| Formula | Space group | System | Method | Bulk modulus [GPa] |
|---|---|---|---|---|
| MgHg4Zn2Te7 | Imm2 | - | MACE-MPA-0 (machine-learned potential) | 37 |
| trigonal FrCu3S2 | P-3m1 | - | r2SCAN | 23 |
| trigonal Zr3Se2Te4 | P-3m1 | - | rVV10 | 31 |
| orthorhombic Al2Te3 | Imm2 | - | PBEsol | 26 |
| rhombohedral Rb2K2MgP2 | R-3m | - | r2SCAN | 16 |
| Sr2Ir | I4/mcm | - | LDA | 50 |
| orthorhombic Ti6W5Ru | Immm | - | PET-OMat-S (machine-learned potential) | 183 |
| ZrFePd2 | I4/mmm | - | PBEsol | 177 |
| tetragonal CuTlTe2 | P-4m2 | - | PBEsol+D3(BJ) | 52 |
| Ir3Ge | Pm-3m | - | HISS | 328 |
| orthorhombic Pb2HgSSe2 | Cmc21 | - | MACE-MPA-0 (machine-learned potential) | 21 |
| BeMg3SeTe3 | Amm2 | - | MACE-MPA-0+D3(BJ) (machine-learned potential) | 54 |
| rhombohedral HgMn3S2Te2 | R3m | - | MACE-MPA-0 (machine-learned potential) | 35 |
| Au4Cu3 | I4/mmm | - | r2SCAN | 153 |
| orthorhombic CsAgZnSe2 | Cmme | - | PBEsol | 21 |
| rhombohedral ScInSe2 | R-3m | - | PBEsol | 47 |
| monoclinic Zr3In2S6 | C2/m | - | PET-OMAD-S (machine-learned potential) | 43 |
| monoclinic Al4BAs3Sb2 | Cm | - | MACE-MPA-0 (machine-learned potential) | 72 |
| trigonal SrMgZn2In2 | P-3m1 | - | PBEsol | 47 |
| trigonal Ca6SO2Br6 | P-31m | fixed Ca6SO2Cl6 cell | rVV10 | 58 |
| trigonal Cu2SnS3 | P-3m1 | - | PBEsol | 96 |
| tetragonal Sc4AsS3 | I4/mmm | - | MACE-MPA-0 (machine-learned potential) | 101 |
| cubic LiVRhTl | F-43m | fixed LiTaRhTl cell | vdW-DF-C09 | 104 |
| tetragonal Zr6RuRh | I4/mmm | - | PET-OMat-S (machine-learned potential) | 113 |
| cubic NaBaHgBi | F-43m | - | PET-OMAD-S (machine-learned potential) | 26 |
| tetragonal RaAgSH | P4/nmm | - | PBEsol | 49 |
| monoclinic Li2HgSiSTe3 | Cm | - | PBEsol | 31 |
| hexagonal YTlSeTe | P-6m2 | - | HSE06 | 36 |
| hexagonal ScTaZr6 | P-6m2 | - | PET-OMat-S (machine-learned potential) | 93 |
| trigonal Ga2TeSe | P-3m1 | - | PET-OMAD-S+D3(BJ) (machine-learned potential) | 36 |
| monoclinic PdCuZn4 | C2/m | - | PBEsol | 132 |
| rhombohedral Mg2ZrPbO6 | R3 | fixed Mg2ZrSnO6 cell | PBEsol | 163 |